{"formula": "a-SiO₂ (4.1 OH/nm²)", "case": "reaction O-H* + SnCl4 → O-SnCl3* + HCl, A = 1.45 nm² per cell", "xc": "r2SCAN+rVV10", "remark": "one patch of a glass that a learned potential made; the slab has a lower form", "Bader charge of the reacting Sn atom at the transition state [e]": 2.20, "Bader charge of the reacting Cl atom at the transition state [e]": -0.63}
{"formula": "gaseous Mo(CO)2(CNMe)", "case": "name: dicarbonyl(methyl isocyanide)molybdenum", "xc": "B2GP-PLYP-D3(BJ)//ωB97X-D3(BJ)", "remark": "not checked against measurements", "vertical electron affinity [eV]": 0.78, "adiabatic electron affinity [eV]": 1.06, "anion vertical detachment energy [eV]": 1.13}
{"formula": "CuAu-I ordered InGaAs2", "sg": "P-4m2", "case": "vacancy of As next to a vacancy of In, an ordered alloy, in its lowest form at each charge", "xc": "HSE", "remark": "not checked against measurements", "transition level above valence band (+1/0) [eV]": 0.13, "pressure coefficient of the transition level's height above the valence band (+1/0) [meV/GPa]": -9, "pressure coefficient of the transition level's depth below the conduction band (+1/0) [meV/GPa]": 113}
{"formula": "In-Ga-Zn oxide (amorphous, 2:1:1 metal atomic ratio)", "case": "O atom (neighbours Ga at 1.88 Å (which has 4 O), Zn at 1.94 Å (4 O), Zn at 2.14 Å (4 O), Zn at 2.20 Å (4 O)), defect-free, melt-quenched sample 4, broadened by 1 eV, energy scale aligned to the experimental peak of ZnO", "xc": "LAK with a full core hole on r2SCAN geometries", "remark": "such values missed their lab check; a learned potential made the glass", "onset of the O K-edge absorption (where the cross-section reaches 0.25 Mb) [eV]": 531.95, "centroid of the O K-edge absorption (over 528 to 548 eV) [eV]": 538.48, "peak energy of the O K-edge absorption (1st of 2 peaks) [eV]": 534.1, "peak energy of the O K-edge absorption (2nd of 2 peaks) [eV]": 543.2}
{"formula": "nitrogen-on-oxygen substitutional defect in amorphous indium-gallium-zinc oxide (In:Ga:Zn molar ratio of 10:1:1)", "case": "O site, first coordination shell in the undefected structure: 2 Ga (1.84, 1.86 Å) + 1 Zn (1.94 Å)", "xc": "HISS", "remark": "a learned potential made the glass; not checked against measurements, and a related check on crystals missed; one site in one model; includes a lasting rearrangement of the glass", "transition level below conduction band (+1/-1) [eV]": 0.40, "transition level above valence band (+1/-1) [eV]": 2.60}
{"formula": "(0001) surface of wurtzite CoO bearing 5.7 bridging OH groups per square nanometre, representing cobalt native oxide", "case": "reaction O-H* + Hf(NMe2)4 → O-Hf(NMe2)3* + HNMe2 (Hf(NMe2)4 = tetrakis(dimethylamido)hafnium) at a full inhibitor layer of aniline (bound by aniline + OH* → C6H6N* + H2O; 3.6 per nm²), A = 1.40 nm² per cell", "xc": "optB88-vdW//r2SCAN+rVV10", "remark": "not checked against measurements; this method nearly closes the oxide's gap", "transition-state energy (relative to the separated reactants) [eV]": 0.03, "activation barrier (from the adsorbed state) [eV]": 1.06}
{"formula": "charge-compensated Ga-doped tetragonal Hf₀.₅Zr₀.₅O₂ (P42/nmc) with Ga on 6.25% of cation sites and vacancies on 1.56% of O sites", "case": "0 GPa, Hf₁₅Zr₁₅Ga₂O₆₃ quasirandom supercell, single configuration", "xc": "r2SCAN+rVV10", "mean Born effective charge of Ga [e]": 3.30, "mean Born effective charge of Hf [e]": 5.24, "mean Born effective charge of Zr [e]": 5.37, "mean Born effective charge of O [e]": -2.63}
{"formula": "isolated K⁰–Au⁰ atom pair", "case": "lowest state identified, negative values mean the gold end is negative", "xc": "scalar-relativistic r2SCAN", "dipole moment (1.3 Å apart) [D]": -4.75, "dipole moment (1.4 Å apart) [D]": -5.30, "dipole moment (1.5 Å apart) [D]": -5.65, "dipole moment (1.6 Å apart) [D]": -5.87, "dipole moment (1.8 Å apart) [D]": -6.18, "dipole moment (2 Å apart) [D]": -6.54}
{"formula": "orthorhombic nickel monosilicide", "sg": "Pnma, no. 62", "case": "aluminum–oxygen pair, where aluminum replaces silicon and oxygen is displaced from the center of a vacant nickel site,, MnP-type, 96-site supercell, pair separation 4.46 Å, lattice-site separation 3.75 Å, no common host neighbors, O coordinated by 3 Si", "xc": "PBEsol on rescaled r2SCAN geometries", "remark": "not checked against measurements; may include binding to the vacancy beside O", "binding energy (positive if they attract) [eV]": 0.067}
{"formula": "wurtzite Zn0.67Mg0.33O with Be on 8.33% of the cation sites", "case": "stress-free, one quasi-random Zn28Mg16Be4O48 cell, single domain", "xc": "r²SCAN", "remark": "not checked against measurements", "elastic constant C11 [GPa]": 213, "elastic constant C12 [GPa]": 119, "elastic constant C13 [GPa]": 106, "elastic constant C33 [GPa]": 202, "elastic constant C44 [GPa]": 48}
{"formula": "clean (0001) surface of ruthenium", "case": "C atom (bonded to 3 H and C; one of 2 alike) of intact adsorbed iPrOH, coverage = 0.99/nm2", "xc": "r2SCAN ΔSCF on r2SCAN+rVV10 geometries", "remark": "not checked against measurements", "core-level C 1s binding-energy shift (relative to C bonded to 3 H and C in gaseous iPrOH, after adding the adsorbate-free surface's work function) [eV]": -1.03, "initial-state part of the C 1s shift (relative to C bonded to 3 H and C in gaseous iPrOH, after adding the adsorbate-free surface's work function) [eV]": 1.23, "final-state (screening) part of the C 1s shift (relative to C bonded to 3 H and C in gaseous iPrOH, after adding the adsorbate-free surface's work function) [eV]": -2.26}
{"formula": "diamond-cubic germanium", "case": "Te substitutional", "xc": "r2SCAN with HSE06 band edges", "remark": "an unsure finite-size correction; this method missed its lab check on levels", "zero phonon line (hole capture at charge +1) [eV]": 0.43, "relaxation energy (hole capture at charge +1) [eV]": 0.13, "mean phonon energy (hole capture at charge +1) [meV]": 26, "lower bound on the Huang Rhys factor (hole capture at charge +1)": 5.1, "classical barrier to nonradiative capture (hole capture at charge +1) [eV]": 0.17, "emission width at 300 K (hole capture at charge +1) [eV]": 0.20}